DFT results

HSE06 on r²SCAN geometries gives the recoil ejection of SiH2 from the surface of Si(100)-(2×1), with one H on each dimer atom, then modified (added HCl: 1.7 per nm²) (kick along the outward normal to the group SiH2 as a whole, which has 2 Si-Si bonds to the surface and whose Si lies 1.82 Å below the highest atom, 1.18 nm² cell at 0 K) (remark: the same calculation in r2SCAN missed its lab check on differences between elements' cohesive energies) an energy to remove a neutral SiH2 fragment to infinity without any relaxation of 5.08 eV.